DFT results

When a surface Si atom (bonded to 3 Si, and to C and Al of the adsorbate; 0.4 Å below the adsorbate-free surface's top heavy atom) beside intact adsorbed AlHMe2 on bare Si(100) slab with p(2×2) dimer buckling (θ = 0.85 nm⁻²) is calculated with HSE06 ΔSCF on r²SCAN+rVV10 geometries (remark: its lab check passed, but had no case like this; at best metastable, as a reacted form is lower), the silicon 2p3/2 ionisation energy referred to the adsorbate-free surface's vacuum level after calibration against a single measured line is 105.12 eV and the ΔBE(Si 2p3/2) vs. the substrate peak is 0.83 eV.
We ran HSE06 ΔSCF on r²SCAN+rVV10 geometries on a Si atom (in C2H7O3Si; bonded to 3 O, and to O of the surface) of the adsorbed product of the step O-Si(nPr)(OMe)2* + H2O → O-Si(OH)(OMe)2* + C3H8 (earlier: Si(nPr)(OMe)3 binds at O-H and loses OMe as MeOH) on (101)-oriented α-cristobalite SiO<sub>2</sub> with a single-silanol surface concentration of 4.9 × 10¹⁴ cm⁻² (θ = 0.61 nm⁻²) (remark: its lab check passed, but had no case like this; the product may have lower forms) and found that its silicon 2p3/2 ionisation energy referred to the adsorbate-free surface's vacuum level after calibration against a single measured line is 108.40 eV and its ΔBE(Si 2p3/2) vs. the substrate peak is -0.29 eV.
We ran r²SCAN ΔSCF on r²SCAN+rVV10 geometries on a surface Si atom (bonded to 3 N, and to Cl of the adsorbate; 0.3 Å below the adsorbate-free surface's top heavy atom) beside reacted SiH2Cl2 (split into ClH2Si (on N and Si) and Cl (on Si)) on pristine (0001) facet of β-phase Si<sub>3</sub>N<sub>4</sub> (θ = 0.67 nm⁻²) (remark: its lab check passed, but had no case like this; the surface is metastable, as it has a lower form; other products may be lower) and found that its silicon 2p3/2 ionisation energy referred to the adsorbate-free surface's vacuum level after calibration against a single measured line is 107.32 eV, its ΔBE(Si 2p3/2) vs. the substrate peak is 0.51 eV, its Si 2p3/2 CLS in the initial-state approximation, relative to the substrate peak is 0.55 eV and its screening component of the substrate-referenced silicon 2p3/2 binding-energy shift is -0.04 eV.